Task: estimate the rev-vdW-DF2 result for the reaction Ru(EtCp)2* → Ru(EtCp)* + (EtCp)* on Ru(0001) precovered with 1.3 (EtCp) per nm² (1.59 nm² cell) (remark: this method missed its lab check on clean surfaces' barriers; DFT didn't follow the whole path).
Answer: forward activation barrier from the adsorbed reactant 1.47 eV and E_TS − E(gas-phase reactant) 0.33 eV

Q: What does optB88-vdW//rev-vdW-DF2 give for the elementary step AlF2* + * → AlF* + F* on Mo(110) (remark: the same calculation in rev-vdW-DF2 missed its lab check)?
A: The forward activation barrier from the adsorbed reactant is 0.51 eV.